Q: What does DFT-PBEsol give for Hf4CB3 in Pm-3m?
A: The bulk modulus B is 194 GPa.

Q: What does r2SCAN+D3(BJ) give for PSeBr in No. 160?
A: The hole effective mass m_h* harmonically averaged over directions is 0.558 mₑ.

Q: What does DFT (LDA) give for Ge5SSeTe3 in No. 8?
A: The average volume per atom is 23.7 A^3/atom.

Task: estimate the hybrid DFT (HSE06) result for Pt3Ni2In in No. 123 (remark: doubtful: the result may have an error that comes from the set-up or the analysis).
Answer: lowest optical-branch frequency at the BZ center (negative for an imaginary mode) -135.7 1/cm

Q: What does PET-OMAD-S (machine-learned potential) give for Na4Mg2Zn2SbAs3 in No. 42?
A: The average volume per atom is 22.7 A^3/atom.

Q: What does WC give for BaSr2FeO5 in No. 71 (remark: doubtful)?
A: The average volume per atom is 14.3 A^3/atom.

Q: What does PET-OMat-S (machine-learned potential) give for Sc2NiAl in Pmm2?
A: The G_Hill is 32.30 GPa, the polycrystalline Young's modulus (Hill) is 85.02 GPa, the Poisson's ratio from the Hill-averaged bulk and shear moduli is 0.316, the longitudinal sound speed in the polycrystalline material is 5.420 km s⁻¹, the transverse acoustic velocity v_T in polycrystalline form is 2.810 km s⁻¹ and the θ_D^el is 358.5 K.

Task: estimate the N12-SX result for Ca2TeF2 in I4/mmm.
Answer: theoretical E_gap 2.03 eV

Task: estimate the PBEsol+DMFT result for ZrV2B6 in No. 191.
Answer: theoretical E_gap 0.00 eV

Q: What does PBEsol+U give for AgCr2BiF8 in No. 97?
A: The theoretical E_gap is 3.01 eV.

Q: What does DFT-PBEsol give for Pb4P2IBr in No. 10?
A: The G_Hill is 21.82 GPa, the polycrystalline Young's modulus (Hill) is 56.15 GPa, the Poisson's ratio from the Hill-averaged bulk and shear moduli is 0.286, the longitudinal sound speed in the polycrystalline material is 3.068 km s⁻¹, the transverse acoustic velocity v_T in polycrystalline form is 1.678 km s⁻¹ and the θ_D^el is 180.5 K.

Q: What does M11 give for chalcopyrite AgInTe2?
A: The theoretical min. direct gap is 5.039 eV.
In experiments on it, the smallest direct gap is 1.12 eV (300 K, absorption).

Q: What does SOGGA11-X give for InGaAl2N4 in No. 111 (at 10 GPa)?
A: The theoretical E_gap is 5.42 eV.

Task: estimate the SevenNet-l3i5+D3(BJ) (machine-learned potential) result for CaSc2O4 in No. 227.
Answer: ΔE_f -3.48 eV/atom

Q: What does DFT (LDA) give for Y2Se3 in No. 164?
A: The average volume per atom is 25.0 A^3/atom.

Task: estimate the TPSS result for MgO in No. 225.
Answer: theoretical E_gap 5.04 eV
When it is measured, the band gap is 7.5 eV (rocksalt, approximate value).